First-principles data

r²SCAN run on Rb2(N3)Br (space group I4/mmm) finished: maximum zone-center phonon frequency without the nonanalytic correction = 2120 cm^-1, phonon frequency ω of the strongest Raman-active mode with 120 < ω < 400 cm⁻¹ = 168 cm^-1, Raman scattering efficiency of the strongest peak in the 120–400 cm⁻¹ range = 396.2 10⁻⁹ per cm and steradian, Raman efficiency summed over all non-longitudinal modes between 120 and 400 cm⁻¹ = 396.2 10⁻⁹ per cm and steradian, fraction of the full spectrum's integrated Raman intensity due to the strongest line from 120 to 400 cm⁻¹ = 73 %
r2SCAN+rVV10 run on K2RhC6Sb2 (space group P-3m1, trigonal) finished: volume per atom = 18.0 Å³ per atom
HSE06 run on Li3SbSe3 (space group P213) finished: computed Eg (direct) = 2.40 eV, computed band gap in the presence of spin-orbit coupling = 2.19 eV
HSE06 run on LiF (space group R3m, rhombohedral) finished: computed Eg (direct) = 10.05 eV; vs lab value: LiF (Fm-3m): band gap 13.6 eV (direct, at zone centre)
a calculation of effective masses (r2SCAN on HSE06's structure, without spin-orbit coupling) run on CuBeGe2SiAs5 (space group P1, triclinic) finished: average hole effective mass = 0.25 m_0, electron effective mass for density of states calculations = 0.71 m_0, electron effective mass in the lightest direction = 0.17 m_0, heaviest principal electron mass = 0.45 m_0, splitting between the lowest and next conduction bands at the conduction band minimum = 1.37 eV, m*_DOS,h = 0.49 m_0
r²SCAN run on AgO (space group P4/mbm) finished: optical transmission window width above the lowest-energy plasmon = 0.00 eV, width of the photon-energy interval showing hyperbolic behaviour = 0.11 eV, C* = 18, lightness in CIE L*a*b* colour space = 60, a* = -8, b* = -16
PBEsol run on NiAs-type TiS finished: smallest principal value of the phonon-limited resistivity tensor at 300 K = 32.53 μΩ-cm, ratio of the largest to the smallest principal resistivity = 1.14, resistivity due to phonon scattering at 77 K, calculated with Ziman's formula = 2.99 μΩ-cm, phonon-limited (1/ρ)(dρ/dT) at T = 300 K = 0.41 % per K, Drude relaxation time at 300 K = 12.2 fs, unscreened plasma energy ħω_p calculated with the PBEsol functional = 3.36 eV
HSE06 run on SnO2 (space group C2/m) finished: computed Eg (direct) = 3.29 eV; vs lab value: SnO2 (rutile, P42/mnm): band gap 3.7 eV (0 K)